Computed values

DFT-r2SCAN gives Ca7Rh2Au2 (space group Imm2) a reflectivity (450 nm) of 49 %, a reflectivity (550 nm) of 56 %, a reflectivity (633 nm) of 57 % and a reflectivity (650 nm) of 57 %.
DFT-r2SCAN gives MgNi2RhN (space group No. 123) a reflectivity (450 nm) of 38 %, a reflectivity (550 nm) of 44 %, a reflectivity (633 nm) of 48 % and a reflectivity (650 nm) of 49 %.